First-principles data

* Cd₂Bi [P6/mmm, No. 191], at the lattice parameters of In₂Bi: DFT (PBE) (remark: doubtful) average DOS within approximately ±0.2 eV of the Fermi level 0.582 states/eV per atom